Q: What does HSE06 give for AuLa3Rh (110) [Cmcm] (film thickness 11.7 Å)?
A: The calculated band gap is 0.0 eV.

Q: What does HSE06@PBE give for AlAs2Ga2P (010) [Imm2] (film thickness 7.9 Å)?
A: The calculated band gap is 1.8 eV.

Task: estimate the HSE06 result for BeHgS2 (11-20) [R3m] (film thickness 9.3 Å).
Answer: calculated band gap 2.4 eV

Q: What does HSEsol give for the (001) surface of CuIn4 [P4/nbm] (5.8 Å film)?
A: The calculated band gap is 0.0 eV.

Q: What does HSE06 give for a slab model of the (010) surface of Rh2Ti (ca. 12 Å thick, outermost titanium exchanged for hafnium)?
A: The calculated band gap is 0.0 eV.

Q: What does r²SCAN give for BaMgO2 (001) [Pnma] (film thickness 12.0 Å)?
A: The calculated band gap is 3.5 eV.

Q: What does HSEsol give for Ag2F8PdSn [P-1]?
A: The calculated band gap is 2.7 eV.

Q: What does HSE06 give for Br4CaLi2 (110) [C2/m] (film thickness 8.1 Å)?
A: The calculated band gap is 5.6 eV.

Q: What does PBEsol give for RuTi2 (110) [Cmcm] (film thickness 8.9 Å)?
A: The calculated band gap is 0.0 eV.

Task: estimate the HSE06 result for the (101) surface of BaZnTiSe4 [P4/nbm] (9.6 Å film).
Answer: calculated band gap 2.4 eV

Task: estimate the HSE03 result for NiPd3 (100) [I4/mmm] (film thickness 3.8 Å).
Answer: calculated band gap 0.0 eV

Q: What does HSE06 give for CdS3Se2Zn4 (100) [I-4m2] (film thickness 7.8 Å)?
A: The calculated band gap is 2.7 eV.

Task: estimate the N12 result for ordered Cd0.5Zn0.5S [Pmc21].
Answer: calculated band gap 1.8 eV

Task: estimate the HSE06+D3(BJ) result for SnGe3Se4S4 [P1].
Answer: calculated band gap 2.5 eV

Q: What does rev-vdW-DF2 give for a slab model of the (101) surface of Ag4RuY5 (thickness ≈ 10 Å, indices referred to the ordered cell)?
A: The calculated band gap is 0.0 eV.

Q: What does HSE06 give for TiNb2Mo4Al [R-3m]?
A: The calculated band gap is 0.0 eV.

Q: What does HSE06 give for the (100) surface of TiPtSi2 [Pmn21] (4.0 Å film)?
A: The calculated band gap is 0.0 eV.

Q: What does HSE06 give for GeHf2SiTi [Cm]?
A: The calculated band gap is 0.0 eV.

Task: estimate the PBEsol result for the (100) surface of Ta2WB2 [P4/mbm] (12.1 Å film).
Answer: calculated band gap 0.0 eV

Q: What does HSE06 give for GeNi3Pd2Si3 (010) [Amm2] (film thickness 16.1 Å)?
A: The calculated band gap is 0.0 eV.

Task: estimate the HSE06 result for Cl6HgK2Mn (110) [P-1] (film thickness 14.4 Å) (remark: not the ground state; doubtful: the cells may differ in a second way, such as a distortion that only some of them made, so their differences needn't come from the stated change).
Answer: calculated band gap 3.9 eV

Q: What does HSE06 give for the (10-10) surface of IrRhPd [P-3m1] (7.0 Å film)?
A: The calculated band gap is 0.0 eV.

Task: estimate the HSE03+SOC result for GaInZn (001) [C2/m] (film thickness 17.9 Å).
Answer: calculated band gap 0.0 eV

Measurements on ZnSe0.5Te0.5 (alloy, F-43m) find a band gap of 2.3 eV.
Task: estimate the PBEsol+D3(BJ) result for ordered ZnSe0.5Te0.5 [P3m1].
Answer: calculated band gap 0.6 eV

Q: What does GW (G₀W₀@r2SCAN) give for a 2D form of BiGeTe3 [P-31m] (3 ML)?
A: The calculated band gap is 1.3 eV.

Q: What does LDA give for Cu2P2U (11-20) [P-3m1] (film thickness 5.8 Å)?
A: The calculated band gap is 0.0 eV.

Q: What does HSE06 give for Cd2OS (110) [I-42d] (film thickness 3.9 Å)?
A: The calculated band gap is 2.8 eV.

Task: estimate the HISS result for orthorhombic BaS3V (remark: doubtful).
Answer: calculated band gap 0.4 eV

Task: estimate the HISS result for As6BrCa4ClO24Pb6 [P-3].
Answer: calculated band gap 5.2 eV

Task: estimate the HISS result for Co3Si2 [P-3m1].
Answer: calculated band gap 0.0 eV

Q: What does HSE06 give for the (110) surface of Cs3BP2 [C2/c] (6.6 Å film)?
A: The calculated band gap is 1.5 eV.

Q: What does HSE06 give for CaGaI3 (110) [C2/m] (film thickness 12.9 Å)?
A: The calculated band gap is 3.9 eV.